First-principles data

α-Al₂O₃(0001) surface without adsorbates, band of the antisymmetric deformation of CH3 bonded to N (mixed with the umbrella of CH3 bonded to N; 8 modes per cell) at the reacting site after the step SiMe2(NMe2)2 → SiMe2(NMe2)* + NMe2*, 1.4 nm² cell
functional: DFT (PBEsol)
remark: such values missed their lab check in r2SCAN+rVV10; other bonds also changed, which the equation doesn't show; the product may have lower forms
intensity-weighted band centre (harmonic): 1425 1/cm

Mo (molybdenum) (Im-3m), randomly distributed Cu_Mo substitutional defects, 12.0 per 100 lattice sites
functional: r2SCAN on PBEsol geometries
approximate percentage of the projected density of states at E_F on Mo atoms: 92 %
approximate percentage of the projected density of states at E_F on Cu atoms: 8 %

In-Ga-Zn oxide (amorphous, 2:1:2 metal atomic ratio), In atom (with a share of the trapped electrons; neighbours O at 2.05, 2.21 and 2.22 Å; nearest metal Zn at 2.71 Å; 3.73 Å from the defect) at interstitial H (charge -1; as a hydroxyl; nearest metals In at 2.7 Å, Zn at 2.7 Å, Zn at 2.7 Å, Ga at 2.9 Å and Zn at 3.0 Å)
functional: LAK ΔSCF on r2SCAN geometries
remark: not checked against measurements; a learned potential made the glass; metals trap two of the electrons, and in HSE06 such forms are almost never as stable as charge +1; includes a lasting rearrangement of the glass; without the cell's charged background, about 0.2 eV higher per unit of positive charge
In 3d binding energy relative to the average for indium in the defect-free film: -0.37 eV

non-crystalline Ga-Zn oxide of metal composition Ga:Zn = 1:2, Zn atom (bonded to 4 O; 3.43 Å from the defect) at interstitial H (charge -1; as H on metal; nearest metals Zn at 1.6 Å, Zn at 1.7 Å, Zn at 2.0 Å, Zn at 2.7 Å and Zn at 3.4 Å)
functional: r2SCAN meta-GGA
remark: such values missed their lab check; a learned potential made the glass; usually not the lowest form at this charge
⁶⁷Zn NMR quadrupolar coupling parameter C_Q: 20.7 MHz
η_Q: 0.63

CHCHCHCHCO_ads on platinum (111)
functional: RPBE//rev-vdW-DF2
remark: the same calculation in rev-vdW-DF2 missed its lab check
formation energy w.r.t. CH₄(g) + H₂O(g) + H₂(g): 7.11 eV

C on Ga's site with added H near the interface of Al2O3 on GaN(0001), 3.3 Å into the GaN from interface 1, the Ga face, (0001), of GaN against Al2O3
functional: HSE06 hybrid DFT
remark: one site in one model; the passivant doesn't stay bonded at the defect; includes a wider rearrangement of the stack; involves a charge at which the stack's own anions bond to each other; this method missed its lab check
defect transition level (+4/+2) above E_V of GaN: 0.84 eV

aqueous reaction Si(NHSiH₃)(NH₂)₂-NH₂ + H₃PO₄ + H₃O⁺ (Si–N cleavage, silicon nitride cluster model), 3 further explicit waters, etchant at 1 mol/L, its parts already together, a second alternative to the lowest path found, associative path
functional: LC-ωPBE-D3(BJ)/SMD//B3LYP-D4
remark: this method missed its lab check; ωB97M-V's Si-N barriers are far below those from measured etch rates
ΔG‡ at 25 °C (maximum rise in G from the reactants or any prior minimum): 50.3 kJ/mol

amorphous InGaZnO4 with 6.9 OH per nm², C atom (in C8H20N2OTa; bonded to 2 H, N and C; one of 2 alike) of the adsorbed product of the step O-Ta(NtBu)(NEt2)2* + H2O → O-Ta(NtBu)(NEt2)(OH)* + HNEt2 (earlier: Ta(NtBu)(NEt2)3 binds at O-H and loses NEt2 as HNEt2), coverage 0.86 per nm²
functional: r2SCAN+rVV10
remark: one small patch, and a learned potential made the glass; the surface is metastable, as it has a lower form; the product may have lower forms
shortest C–H bond: 1.09 Å
largest bonded C–H distance: 1.10 Å
interatomic distance between bonded C and N atoms: 1.47 Å
C-C bond distance: 1.52 Å
height above the topmost non-hydrogen atom of the adsorbate-free surface: 2.0 Å

In-Ga-Zn oxide (amorphous, 3:1:1 metal atomic ratio), In atom (bonded to 5 O; 3.57 Å from the defect) at an O vacancy holding two H (charge 0; as two H on metals; the missing O was bonded to 1 In and 2 Ga; nearest metals Ga at 2.0 Å, Ga at 2.2 Å, In at 2.7 Å, In at 3.4 Å and In at 3.6 Å)
functional: HSE06 on r2SCAN geometries
remark: such values missed their lab check, which had only other elements; a learned potential made the glass
¹¹⁵In nuclear quadrupole coupling constant (C_Q): 93 MHz

rutile germania, N-N pair (N(O)–N(O)), charge +1, spin 1/2, about C1 symmetry, nucleus: N with 1 N at 1.44 Å and 3 Ge at 1.92 to 2.08 Å, part of the defect, 1.44 Å from the atom with the most spin
functional: r2SCAN on HSE06 geometries
remark: this charge is never the stable one
C_Q(¹⁴N): 4.54 MHz
spin-up minus spin-down electron count in the atom's Voronoi cell: 0.104 electrons

homogeneous gas-phase step Ir(Me-amd)(CO)₂ + NH₂ ⟶ Ir(CH₃NC(CH₃)NCH₂)(CO)₂ + NH₃, with Me-amd = N,N'-dimethylacetamidinate, Me-amd: N,N'-dimethylacetamidinate
functional: ωB97X-D3(BJ)
Hirshfeld charge q(Ir) in the first product: 0.03 e
interatomic distance R(N-H) of the newly created bond in the second product: 1.01 Å
Mayer bond index for the N-H bond formed in the second product: 1.00
Hirshfeld charge on N in the second product: -0.33 e

Ni (nickel) (Fm-3m)
functional: RPBE on rescaled PBEsol geometries
remark: not checked against measurements
area-normalized bulk ballistic conductance G_bal/A along [011] at 300 K: 1.74 ×10¹⁵ S/m²